Formula & Symmetry & System & Functional & Result \\
\hline
NaScZn$_{4}$As$_{4}$ & P2/m & - & DFT-r2SCAN & compression modulus 67 GPa \\
Mn$_{6}$GaSn & P-6m2 & - & DFT-PBEsol & V/N 12 Å³ per atom \\
MgLu$_{4}$Pd$_{2}$Zn & R-3m & (0001) in-plane biaxial strain of -1.2% & MACE-MPA-0 (machine-learned potential) & ΔE vs. the undeformed cell 2.412 meV per atom; mean in-plane normal stress in the tension-positive convention -1.500 GPa \\
HfWTi$_{2}$O$_{8}$ & Cmmm & - & HSEsol & maximum local spin moment 0.603 μB \\
ordered In$_{1.5}$Ga$_{0.5}$O$_{3}$ & R3 & (0001) in-plane biaxial strain of -1.2% & HSEsol & theoretical bandgap energy 2.7 eV \\
Sn$_{2}$GeSiO$_{8}$ & C2 & (100) in-plane biaxial strain of +0.75% & DFT-PBEsol & unit cell dimension a 6.998 angstrom; cell length b 7.080 angstrom; lattice constant c 7.726 angstrom; density ρ 4.044 g cm⁻³; average nearest-neighbor distance 1.741 angstrom; min. O–1NN distance 1.639 angstrom \\
In2AlGaS6 & Cm & - & DFT-PBE & heat of formation -0.6 eV/atom \\
PtNi3Ge2Si2 & P4mm & -2% biaxial strain in the (001) plane & SevenNet-l3i5 (machine-learned potential) & ΔE vs. the undeformed cell 5.252 meV per atom; mean in-plane normal stress in the tension-positive convention -3.202 GPa \\
ordered Mg$_{0.5}$Zn$_{0.5}$O & P3m1 & (0001) in-plane biaxial strain of -1.5% & SevenNet-0 (machine-learned potential) & ΔE vs. the undeformed cell 3.641 meV per atom; mean in-plane normal stress in the tension-positive convention -3.215 GPa \\
vacancy-ordered double perovskite Rb$_{2}$HfI$_{6}$ & - & - & DFT-r2SCAN & theoretical direct gap E$_{g}$,dir 2.453 eV \\
Ti$_{3}$SeS$_{2}$ & P-6m2 & - & DFT-PBE & unit cell dimension a 3.317 angstrom; lattice constant c 9.849 angstrom; density ρ 5.073 g cm⁻³; average nearest-neighbor distance 2.503 angstrom; min. S–1NN distance 2.484 angstrom; first-shell S bond distance (max.) 2.496 angstrom \\
B$_{3}$P$_{2}$Sb & Cmc2$_{1}$ & - & DFT (LDA) & theoretical direct gap E$_{g}$,dir 0.542 eV \\
HfZrTi2O8 & I-4 & +0.5% biaxial strain in the (001) plane & DFT-PBE & ε$_{zz}$ (z normal to the (001) plane) -0.388 % \\
TiNbCo$_{6}$ & P4/mmm & uniaxially strained by -1% along [001] & DFT-PBEsol & V/N 11 Å³ per atom \\
Hf2Zr3CN4 & R-3m & +0.5% biaxial strain in the (0001) plane & DFT-r2SCAN & ε$_{zz}$ (z normal to the (0001) plane) -0.384 % \\
YCl & R-3m & - & PBE+D3(BJ) & density ρ 3.776 g cm⁻³; average nearest-neighbor distance 2.760 angstrom; unit cell dimension a 3.682 angstrom; lattice constant c 27.95 angstrom; average distance from the Y site to its 3 nearest neighbors 2.760 angstrom \\